formula  symmetry  case  theory  remark  result
rock-salt CdSe  -  -  PBEsol+D3(BJ)  doubtful  density of states within about 0.2 eV of the Fermi energy 0.207 states/eV per atom
B2CoFeNi2  Fmm2, No. 42  -  PBE  -  density of states within about 0.2 eV of the Fermi energy 0.871 states/eV per atom; DOS spin polarization near E_F -38.23 %; largest atomic spin magnetic moment 2.106 μB
WC-type NbN  P-6m2  (11-20) surface, 7.4 Å film  PBEsol  -  density of states within about 0.2 eV of the Fermi energy 0.549 states/eV per atom
NbRu2Ti  -  (110)-oriented film, ca. 9 Å thick  r2SCAN  doubtful  density of states within about 0.2 eV of the Fermi energy 0.663 states/eV per atom
rock-salt ScN  Fm-3m  (110) surface, 11.1 Å film  PBE  -  density of states within about 0.2 eV of the Fermi energy 0.062 states/eV per atom
CoFe2Pd  P4/mmm, No. 123  -  PBE  -  density of states within about 0.2 eV of the Fermi energy 0.688 states/eV per atom; average Fermi velocity 3.476 10⁵ m/s; DOS spin polarization near E_F -58.16 %; largest atomic spin magnetic moment 2.870 μB; Hill-averaged shear modulus G_H 70.35 GPa; VRH-averaged elastic modulus E 185.2 GPa
AgLi  P6_3/mmc, No. 194  (10-10) surface plane, 12.7 Å thick  PBEsol  -  density of states within about 0.2 eV of the Fermi energy 0.359 states/eV per atom
AlCdSi2Sr  P3m1, No. 156  (11-20) surface plane, 6.5 Å thick  PBE  -  density of states within about 0.2 eV of the Fermi energy 0.416 states/eV per atom
FeSb2  -  (010)-oriented film, thickness ~13 Å, Sn replacing the outermost Sb atoms  PBE  -  density of states within about 0.2 eV of the Fermi energy 0.610 states/eV per atom; DOS spin polarization near E_F 8.74 %; largest atomic spin magnetic moment 1.387 μB
MoReSe4  Cm, No. 8  -  rev-vdW-DF2  -  density of states within about 0.2 eV of the Fermi energy 0.412 states/eV per atom
NiSeTe  P3m1, No. 156  (11-20) surface plane, 9.2 Å thick  PBEsol  -  density of states within about 0.2 eV of the Fermi energy 0.514 states/eV per atom
AlCo  R-3m, No. 166  (10-10) surface plane, 4.6 Å thick  PBE  -  density of states within about 0.2 eV of the Fermi energy 0.729 states/eV per atom; DOS spin polarization near E_F -23.13 %; largest atomic spin magnetic moment 1.419 μB
N3Ti2Zr  Immm, No. 71  (001) surface plane, 4.6 Å thick  LDA  -  density of states within about 0.2 eV of the Fermi energy 0.559 states/eV per atom
BiSb3  R3m, No. 160  (11-20) surface plane, 4.4 Å thick  PBE+D3  -  density of states within about 0.2 eV of the Fermi energy 0.243 states/eV per atom
Fe2MnNi9  P-3m1, No. 164  (0001) surface plane, 6.1 Å thick  PBEsol  -  density of states within about 0.2 eV of the Fermi energy 1.021 states/eV per atom; largest atomic spin magnetic moment 2.956 μB
TaC  -  (001) film, about 9 Å thick, with Zr for the outermost Ta  LDA  -  density of states within about 0.2 eV of the Fermi energy 0.248 states/eV per atom
Mo3W2  -  (100)-oriented film, film thickness ~13 Å, {211}-oriented with respect to the parent cubic axes, Co in place of the outermost Mo  PBEsol  -  density of states within about 0.2 eV of the Fermi energy 0.844 states/eV per atom
Ni2GeSi  Pmm2  (110) surface, 4.5 Å film  PBE  -  density of states within about 0.2 eV of the Fermi energy 0.411 states/eV per atom
Ge2NiTi  Pmn2_1, No. 31  (100) surface plane, 3.9 Å thick  PBEsol  -  density of states within about 0.2 eV of the Fermi energy 0.628 states/eV per atom
CuNi  P-6m2, No. 187  (11-20) surface plane, 6.2 Å thick  PBEsol  -  density of states within about 0.2 eV of the Fermi energy 1.235 states/eV per atom
AgCuNiSn  Pmn2_1, No. 31  (100) surface plane, 8.7 Å thick  PBE  -  density of states within about 0.2 eV of the Fermi energy 0.470 states/eV per atom
AlNbRu2  Fm-3m, No. 225  (110) surface plane, 6.4 Å thick  LDA  -  density of states within about 0.2 eV of the Fermi energy 0.775 states/eV per atom
K2NiF4-type Ba2O4Ru  I4/mmm, No. 139  -  SCAN  -  density of states within about 0.2 eV of the Fermi energy 0.558 states/eV per atom
ZrTiN2  Pmmn  -  r2SCAN+rVV10  -  density of states within about 0.2 eV of the Fermi energy 0.366 states/eV per atom